First-principles data

K$_{2}$PaPuO$_{6}$ (P4/mmm, No. 123)
functional: r2SCAN+U
field gradient Vzz (K): 0.00 ×10²¹ V/m²

Zr2ON2 (P1)
functional: r2SCAN meta-GGA
r2SCAN gap without the coupling: 2.10 eV

Zr2Au2Zn15 (R-3m)
functional: r2SCAN meta-GGA
unscreened plasma energy of free electrons: 3.88 eV
least unscreened plasma energy over polarisations: 3.78 eV
lowest plasmon: 13.20 eV
sunlight absorbed by an opaque piece: 41 %
daylight through a 10 nm film: 23 %
width of hyperbolic range: 0.00 eV

NbPd$_{9}$Zn$_{2}$ (P4/mmm, No. 123)
functional: r2SCAN meta-GGA
mean interband ε2 from 800 to 2500 nm: 40

Sb$_{2}$(SO$_{4}$)$_{3}$ (R$\bar{3}$c, No. 167)
functional: r2SCAN + spin-orbit coupling
valence spin splitting: 0.00 meV
valence spin splitting coefficient α: 0.00 eV Å
conduction spin splitting: 0.00 meV
conduction spin splitting coefficient α: 0.00 eV Å

ZnCo(PO4)(OH) (P-1)
functional: r2SCAN+U
electrons per atom (filled shells, Zn 3d): 9.9
band centre from the valence band top (filled shells, Zn 3d): -4.94 eV
electrons per atom (filled shells, Co 3d): 7.2
band centre from the valence band top (filled shells, Co 3d): -2.38 eV
electrons per atom (filled shells, H 1s): 0.3
band centre from the valence band top (filled shells, H 1s): -6.90 eV

Fe2Pd4Au3 (C2/m)
functional: r2SCAN meta-GGA
plasma frequency: 5.55 eV
rms Fermi velocity: 5.25 ×10⁵ m/s
resistivity times mean free path: 10.2 ×10⁻¹⁶ Ω m²
lowest plasma frequency: 4.87 eV
highest plasma frequency: 6.42 eV
resistivity times mean free path along best axis: 7.06 ×10⁻¹⁶ Ω m²

Ba$_{2}$Au$_{6}$ZnGa (R$\bar{3}$m, No. 166)
functional: r2SCAN meta-GGA
theoretical band gap with spin-orbit coupling: 0.00 eV